H out-diffusion at the Mo/Si-terminated tetragonal MoSi₂(110) surface, 1.9 H atoms/nm², from its most stable site 2.15 to 4.3 Å deep to that up to 2.15 Å deep by RPBE on rescaled rev-vdW-DF2 geometries (remark: not checked against measurements) => ZPE-uncorrected overall barrier 0.45 eV